Computed values

At the r²SCAN level, Sc<sub>3</sub>CuAl (space group Cmcm, No. 63) shows a normalized volume derivative of the magnetic moment, (V/M)(dM/dV) of -0.75 and a bulk modulus of 75.5 GPa. According to r2SCAN+U, Sr<sub>3</sub>VSi<sub>2</sub>O<sub>8</sub> (space group P-3m1, No. 164) has a mean V spin magnetic moment including the spin polarization it induces of 3 μ_B.